Simulation summary

According to scalar-relativistic r2SCAN, the Pd–Hf pair (neutral atoms, isolated) (lowest state found, referenced to the free atoms) (remark: not checked against measurements) has an interaction energy ΔE_int at 0.35 Å of 10949.1 eV, an interaction energy ΔE_int at 0.4 Å of 7479.5 eV, an interaction energy ΔE_int at 0.45 Å of 5188.2 eV, an interaction energy ΔE_int at 0.5 Å of 3642.2 eV, an interaction energy ΔE_int at 0.6 Å of 1936.4 eV and an interaction energy ΔE_int at 0.7 Å of 1098.5 eV.

At the scalar-relativistic ωB97M-V level, the Ca–Ni pair (neutral atoms, isolated) (lowest state found, referenced to the free atoms) (remark: not checked against measurements) shows an interaction energy ΔE_int at 0.5 Å of 1049.3 eV, an interaction energy ΔE_int at 0.6 Å of 546.5 eV, an interaction energy ΔE_int at 0.7 Å of 295.5 eV, an interaction energy ΔE_int at 0.8 Å of 169.5 eV, an interaction energy ΔE_int at 0.9 Å of 102.0 eV and an interaction energy ΔE_int at 1 Å of 62.62 eV.